Computed values

compound & space group & theory & misfit strain for the best symmetry-preserving match to AlN(0001) [%] & minimum matching area on AlN(0001) within 2% lattice mismatch [Å²] & lattice mismatch strain with AlN(0001) for the best simple match that retains symmetry [%] & ε_misfit on AlN(0001) (best simple lattice match) [%] \\
\hline
WHfC₂ & P6₃/mmc & r²SCAN & 0.4 & 8 & 0.4 & 0.4 \\